## Y5N3O3 (Pmm2)
r2SCAN meta-GGA results
remark: doubtful
reciprocal of the direction-averaged inverse hole effective mass: 1.391 m₀

## BaPt2Si (Pmmn)
r2SCAN meta-GGA results
crystallographic density D_x: 10.03 g/cm³
mean distance to the closest neighbouring atom: 2.721 Å
unit-cell edge length a: 4.257 Å
unit cell dimension b: 6.881 Å
cell parameter along the c axis: 6.279 Å
average distance from the Pt site to its 6 nearest neighbors: 2.608 Å

## ZrAgZn (P-62m)
DFT (PBEsol) results
c33: 160.4 GPa
c44: 44.88 GPa
Voigt-Reuss-Hill Poisson ratio ν_VRH: 0.380
polycrystalline longitudinal sound velocity: 4.444 km s⁻¹
isotropic aggregate V_S: 1.954 km s⁻¹
Debye temperature from elastic constants: 251.7 K

## Pt2Ag5Au5 (Pmmm), uniaxial strain ∥ [010]: -1%
r2SCAN meta-GGA results
average volume per atom: 17.0 Å3/atom